Computed values

CdGeAs2 (cadmium germanium arsenide) (Pna21) was studied in DFT-HSE06, where its theoretical energy gap equals 0.66 eV. As measured, CdGeAs2 (phase not stated) has a band gap of 0.53 eV (crystalline state, from electrical measurements). Within r²SCAN+rVV10, Ca4SnTe5 (calcium tin telluride) (I4/mmm) is found to have a theoretical energy gap of 0.84 eV.